α-quartz SiO2 [P3221], pair made of substitutional germanium on the silicon site and substitutional nitrogen on the oxygen site, charge 0, spin 1/2, about C1 symmetry, nucleus: O with 2 Si at 1.61 Å, 3.13 Å from the atom with the most spin by r2SCAN on HSE06 geometries -> e²qQ/h for ¹⁷O -5.27 MHz, spin density integrated over the atom's Voronoi cell 0.004 electrons
β-Ga2O3 [C2/m], Mn on Ga's site, charge 0, spin 2, on the Ga site with 6 O at a mean 2.00 Å, about C1 symmetry, nucleus: O with 3 Ga at 1.84 to 2.03 Å and 1 Mn at 2.21 Å, 2.21 Å from the atom with the most spin by PBEsol on HSE06 geometries (remark: the sign means little, as η is near 1) -> e²qQ/h for ¹⁷O 2.93 MHz
HfZrO4 [Pc], substitutional titanium on the hafnium site, polar orthorhombic phase, Hf and Zr in alternate (001) planes, charge +1, spin 1/2, about C1 symmetry, nucleus: O with 2 Hf at 2.06 to 2.12 Å and 1 Zr at 2.18 Å, 2.72 Å from the atom with the most spin by r2SCAN on HSE06 geometries (remark: a lower, rearranged state exists) -> e²qQ/h for ¹⁷O 0.77 MHz, spin density integrated over the atom's Voronoi cell 0.051 electrons
monoclinic HfO2, nitrogen interstitial defect, charge 0, spin 1/2, about C1 symmetry, nucleus: O with 3 Hf at 2.04 to 2.11 Å, 3.18 Å from the atom with the most spin by r2SCAN on HSE06 geometries (remark: the sign means little, as η is near 1) -> e²qQ/h for ¹⁷O 0.84 MHz
alpha-Al2O3, oxygen self-interstitial, charge +1, spin 1/2, about C1 symmetry, nucleus: O with 4 Al at 1.85 to 2.06 Å, 2.2 Å from the atom with the most spin by r2SCAN on HSE06 geometries -> e²qQ/h for ¹⁷O 0.97 MHz, spin density integrated over the atom's Voronoi cell 0.155 electrons
c-In2O3, pair made of substitutional germanium on the indium site and a fluorine interstitial defect, charge +1, spin 1/2, on the In site with 6 O at a mean 2.18 Å, about C1 symmetry, nucleus: O with 1 Ge at 2.00 Å and 3 In at 2.21 to 2.28 Å, 2.38 Å from the atom with the most spin by r2SCAN on HSE06 geometries (remark: a lower, rearranged state exists) -> e²qQ/h for ¹⁷O -2.88 MHz, spin density integrated over the atom's Voronoi cell 0.159 electrons
rutile SnO2 [P42/mnm], substitutional nitrogen on the oxygen site, charge +2, spin 1/2, about C1 symmetry, nucleus: O with 3 Sn at 2.07 to 2.09 Å, 2.55 Å from the atom with the most spin by r2SCAN on HSE06 geometries (remark: this charge is never the stable one) -> e²qQ/h for ¹⁷O 6.36 MHz, spin density integrated over the atom's Voronoi cell 0.057 electrons
InGaZnO4 [P2/m], gallium–oxygen divacancy, Ga and Zn ordered in rows, charge 0, spin 1/2, on the O site with 2 Ga and 2 Zn at a mean 1.99 Å, about C1 symmetry, nucleus: O with 2 Ga at 1.88 to 2.17 Å and 2 Zn at 1.99 to 2.00 Å, 2.55 Å from the atom with the most spin by r2SCAN on HSE06 geometries (remark: the sign means little, as η is near 1) -> e²qQ/h for ¹⁷O -2.62 MHz
baddeleyite (ZrO2), substitutional silicon on the zirconium site, charge -1, spin 1/2, about C1 symmetry, nucleus: O with 1 Si at 1.69 Å and 2 Zr at 2.15 to 2.16 Å, 1.69 Å from the atom with the most spin by r2SCAN on HSE06 geometries -> e²qQ/h for ¹⁷O 2.17 MHz, spin density integrated over the atom's Voronoi cell 0.045 electrons
wurtzite ZnO [P63mc], pair made of substitutional nitrogen on the oxygen site and an oxygen vacancy defect, charge +2, spin 1/2, about Cs symmetry, nucleus: O with 4 Zn at 1.89 to 2.00 Å, 3.2 Å from the atom with the most spin, mean of 2 alike by r2SCAN on HSE06 geometries -> e²qQ/h for ¹⁷O -1.11 MHz, spin density integrated over the atom's Voronoi cell 0.009 electrons
rutile TiO2 [P42/mnm], vacancy of O, charge 0, spin 1, about C1 symmetry, nucleus: O with 3 Ti at 1.87 to 2.00 Å, 4.04 Å from the atom with the most spin by r2SCAN on HSE06 geometries (remark: the sign means little, as η is near 1) -> e²qQ/h for ¹⁷O -1.21 MHz
sinoite (Si2N2O), substitutional iron on the silicon site, charge 0, spin 2, about C1 symmetry, nucleus: O with 1 Si at 1.62 Å and 1 Fe at 1.77 Å, 1.77 Å from the atom with the most spin by r2SCAN on HSE06 geometries -> e²qQ/h for ¹⁷O -4.18 MHz, spin density integrated over the atom's Voronoi cell 0.147 electrons